Computed values

| formula | case | theory | computed largest energy gap near the Fermi level [eV] | computed occupied-unoccupied gap [eV] | M$_{tot}$ per cell [Bohr magnetons] | max. atomic spin moment m$_s$ [Bohr magnetons] |
|---|---|---|---|---|---|---|
| HfPt2S3Se3 | N substituting for S (site 2 of 3) in a sheet, 1 in 9 | HSE12s | 1.079 | 1.079 | 1 | 0.778 |